{"compound": "ZnLu2O4", "space_group": "I4/mmm", "system": "on the lattice of ZnLa2O4", "method": "DFT-PBEsol", "remark": "doubtful: the gap is so narrow that the bands may be inverted", "average electron effective mass [m₀]": 0.28}